Calculated properties

Crystal & Symmetry & System & Theory & Remark & Result & experiment \\
\hline
ordered Si$_{0.5}$Ge$_{0.5}$ (010) surface & P2$_1$/m, #11 & H-passivated thin film, t = 3.9 Å & DFT-HSE06 & - & computed electronic band gap 2.82 eV & Si0.5Ge0.5 (alloy, amorphous): optical gap = 1.43 eV (film, hydrogenated a-Si,Ge:H, about 50 at.% Ge, magnetron sputtered, Tauc plot) \\
SrNiF4 & - & (010) film, about 7 Å thick (on the ordered crystal's own axes) & DFT-HSE06 & not the ground state & computed electronic band gap 5.69 eV & - \\
CsRbAuP & Ama2, #40 & - & BLYP & - & directional harmonic mean hole mass ⟨1/m$_h$*⟩⁻¹ 1.227 m0 & - \\
Ga$_2$AlSb$_3$ & Pmm2, #25 & neutral V$_\text{Sb}$ defect (site 1 of 4), 24-site supercell, all Δμ = 0 relative to the elemental phases & DFT-r2SCAN & doubtful & E$_f$ 3.55 eV & - \\
NaCl-type plutonium antimonide (001) surface & - & slab thickness = 12.3 Å & optB86b-vdW & - & WF 4.31 eV & - \\
Ca$_5$Ir$_3$O$_{12}$ & P$\bar{6}$2m, #189 & Pb$_\text{Ir}$ defect, site fraction 1/6 & optB88-vdW & doubtful: it includes the strain energy of another functional's geometry & substitution energy E$_{sub}$ 0.23 eV & - \\
MgAl$_2$O$_4$ (magnesium aluminium oxide) & I4$_1$/amd, #141 & Mn$_\text{Mg}$ defect, site fraction 1/4 & DFT-HSE06 & - & computed largest eigenvalue gap in the neighborhood of the Fermi level 5.031 eV; computed energy of the lowest unoccupied state relative to the highest occupied state 5.031 eV; total magnetic moment per cell 5 μB; maximum local spin moment 4.509 μB & - \\
Ag$_7$In$_6$ & R$\bar{3}$m, #166 & - & DFT-PBEsol & - & V/N 20.0 Å3/atom & - \\
TaCoAl5 & P4/mmm & neutral Ta-on-Al antisite (12-fold site), 28-atom cell, from the pure elements & DFT-r2SCAN & - & E$_f$ -0.21 eV & - \\
Ge$_4$Bi$_3$InTe$_{10}$ & Pm, #6 & neutral Ge$_\text{Te}$ defect (site 10 of 10), 36-atom host supercell & DFT-HSE06 & doubtful: the average over energy may be far from the value at the Fermi level itself, and can even change the other way & average DOS within approximately ±0.4 eV of the Fermi level 0.217 states/eV per atom & - \\
RuB (ruthenium monoboride) & P$\bar{6}$m2, #187 & Bi$_\text{Ru}$ defect, site fraction 1/18 & MACE-MPA-0 (machine-learned potential) & - & substitution energy E$_{sub}$ 4.46 eV & - \\
FrMnF$_3$ & Pm$\bar{3}$m, #221 & Fe$_\text{Mn}$ defect, site fraction 1/6 & DFT-HSE06 & - & cell parameter a 4.391 Å; mean distance between the dopant and its 6 nearest neighbours 2.163 Å; relative change in mean atomic volume -0.292 % & - \\
TiRh$_5$ & Cmmm, #65 & Mn$_\text{Ti}$ defect, site fraction 1/6 & SevenNet-0 (machine-learned potential) & - & substitution energy E$_{sub}$ 2.28 eV & - \\
LaIrIn$_4$ & Pmma, #51 & - & DFT-r2SCAN & - & V/N 23.6 Å3/atom & - \\
HfVGe (100) surface & P4/nmm, #129 & slab thickness = 7.3 Å & DFT-HSE06 & - & WF 4.19 eV & - \\
RhBi2 & P-1 & (010) surface, 12.8 Å film & r2SCAN+SOC & - & WF 4.12 eV & - \\
ordered Cs$_{0.8}$K$_{0.2}$Au (110) surface & P4/mmm, #123 & slab thickness = 11.7 Å & TASK & - & EA 0.85 eV & - \\
Fe2Co3Pt4 & C2/m & (001) surface, 7.5 Å film & DFT (LDA) & - & average DOS within approximately ±0.2 eV of the Fermi level 1.283 states/eV per atom; spin polarization ratio near the Fermi energy -59.91 %; maximum local spin moment 2.798 μB & - \\
Ba$_2$Al & C2/m, #12 & - & DFT-PBEsol & - & formation energy from the elements -0.07 eV/atom & - \\
BaSrSi & F$\bar{4}$3m, #216 & - & DFT-r2SCAN & - & computed electronic band gap 0.35 eV & - \\
Au3Sn2Ge2 & C2/m & - & DFT-PBEsol & - & minimum atomic pair distance r$_{min}$ 2.494 Å & - \\
RhPt8Pd2 & C2/m & (100) surface, 6.8 Å film & DFT-HSE06 & - & computed electronic band gap 0.00 eV & - \\
YIrGe (010) surface & Pnma, #62 & slab thickness = 6.4 Å & HISS & doubtful: it includes the strain energy of another functional's geometry & surface energy per unit area 1.83 J/m^2 & - \\
Ti$_3$W (001) surface & Cmcm, #63 & slab thickness = 8.8 Å & WC & - & computed electronic band gap 0.00 eV & - \\